Calculated properties

Nb2PdB6 (space group No. 191) by DFT-r2SCAN => volume 9.3 Å3/atom
Sn2(BF4)F3 (space group No. 5) by r2SCAN+rVV10 => ΔE_f -2.72 eV per atom